[PBEsol on r2SCAN+rVV10 geometries] a free-standing (011) film of 8 cation layers cut from polar orthorhombic (Pca21) Hf0.5Zr0.5O2, polar axis c, Hf and Zr in alternate planes, with 2 × (F⁻ added on the positive face and O replaced by F on the negative face) per 37 Å² cell, faces named by its polarization as cut (remark: not checked against measurements; the film left that phase as it relaxed, and what it became depends on the search): excess energy normalised to surface area, averaged over both sides, taking the crystal and free HF and H₂O at 0 K as zero = 0.623 J m-2, energy with respect to the bulk monoclinic (P21/c) phase and isolated HF and H₂O molecules at 0 K = 237.3 meV per cation, E_vac(P+ face) − E_vac(P− face) = 0.00 eV
[r2SCAN on r2SCAN+rVV10 geometries] a free-standing (001) film of 7 cation layers cut from polar orthorhombic (Pca21) HfO2, polar axis c, bare, faces named by its polarization as cut (remark: not checked against measurements; the film left that phase as it relaxed, and what it became depends on the search): slab energy in excess of the bulk crystal divided by the total area of both surfaces = 1.662 J m-2, total energy relative to the bulk m-phase (P21/c) = 449.9 meV per cation, E_vac(P+ face) − E_vac(P− face) = -0.06 eV